DFT results

crystal & space group & system & expt. & theory & remark & workfunction [eV] \\
\hline
(010) Ba2Au6AgZn surface & C2/m & d_slab = 10.3 Å & - & GGA-PBEsol & - & 4.09 \\
(110) MgZr4Zn surface & P4/mmm & d_slab = 8.9 Å & - & SCAN+rVV10 & - & 3.91 \\
(010) InAlSb2 surface & Cm & d_slab = 5.6 Å & - & r2SCAN+D3(BJ) & - & 4.34 \\
Nb2PtAl3 & P63/mmc & (10-10) surface, 13.5 Å film & - & r2SCAN meta-GGA & - & 3.97 \\
RhPtPd4 & - & thin (001)-oriented layer, thickness t ≈ 13 Å (ordered-cell indices), Ni substitution at the outermost Pd sites & - & r2SCAN meta-GGA & doubtful & 4.74 \\
(001) RuAl3 surface & P4_2/mnm & d_slab = 9.8 Å & - & TPSS & - & 3.88 \\
MgCu2In & - & thin (110)-oriented layer, about 11 Å thick, with gold in place of the outermost copper & - & GGA-PBEsol & - & 4.20 \\
(001) Ag4Cu surface & P4/nmm & d_slab = 19.1 Å & - & GGA-PBEsol & - & 4.42 \\
Ta2WSi2 & P4/mbm & (100) surface, 13.1 Å film & - & GGA-PBEsol & - & 4.54 \\
(100) K2AgVSe4 surface & Fddd & d_slab = 7.3 Å & - & DFT-LDA & doubtful & 4.11 \\
(101) V5Cr4Ni surface & P4/mmm & d_slab = 8.5 Å & - & DFT-LDA & - & 3.78 \\
(110) Mg2La8In surface & C2/m & d_slab = 10.4 Å & - & r2SCAN meta-GGA & - & 2.78 \\
(0001) Ag8Cu surface & R-3 & d_slab = 13.8 Å & - & r2SCAN+SOC & - & 4.37 \\
(100) AgCuTl2Cl6 surface & I4/mmm & d_slab = 10.3 Å & - & GGA-PBEsol & - & 6.42 \\
(110) Mn2VS4 surface & C2/m & d_slab = 9.2 Å & - & GGA-PBEsol & doubtful & 5.01 \\
(100) HfCoSi surface & P4/nmm & d_slab = 9.2 Å & - & DFT-LDA & - & 3.98 \\
(100) ScZrS surface & P4/nmm & d_slab = 9.0 Å & - & SG4 & - & 3.19 \\
(010) BaAg surface & Pnma & d_slab = 9.7 Å & - & DFT-LDA & - & 2.77 \\
SrAgCu & - & (11-20) film, about 11 Å thick, with Pd for the outermost Ag & - & r2SCAN meta-GGA & - & 3.15 \\
(100) TaNbPd surface & P4/nmm & d_slab = 4.9 Å & - & SCAN+rVV10 & - & 4.03 \\
(100) CaNiSi3 surface & I4mm & d_slab = 6.1 Å & - & GGA-PBEsol & - & 4.14 \\
(11-20) YVN2 surface & P6_3/mmc & d_slab = 6.1 Å & - & r2SCAN meta-GGA & doubtful & 2.45 \\
(10-11) 4H-Ag surface & - & d_slab = 4.2 Å & Ag (phase not stated): work function = 4.1 eV (adjusted value, contact potential) & HSE06 hybrid DFT & - & 4.47 \\
Pt4SSe4Te3 & Pm & two-dimensional structure, 2-layer-thick film & - & r2SCAN+D3(BJ) & doubtful & 4.48 \\
CoAu2Zn5 & - & thin (100)-oriented layer, thickness t ≈ 8 Å (ordered-cell indices), Pt substitution at the outermost Au sites & - & SOGGA & - & 4.53 \\
B5PAs3Sb & R3m & (11-20) surface, 5.1 Å film & - & r2SCAN+D3(BJ)-ATM & doubtful & 5.50 \\
(11-20) GaAl5 surface & P-6m2 & d_slab = 5.7 Å & - & HSE06 hybrid DFT & doubtful & 4.00 \\
(10-10) TiCu2 surface & P6/mmm & d_slab = 10.9 Å & - & HSE06 hybrid DFT & - & 4.74 \\
Cu2Sb3 & R-3c & (10-11) surface, 14.0 Å film & - & HSE06 hybrid DFT & - & 4.52 \\
(0001) TaZn3 surface & P6_3/mmc & d_slab = 11.1 Å & - & GGA-PBEsol & - & 4.28 \\
(010) FePd5 surface & Cmmm & d_slab = 17.2 Å & - & r2SCAN meta-GGA & - & 4.79 \\
Au2In & - & (101) film, about 9 Å thick & - & GGA-PBEsol & - & 4.65 \\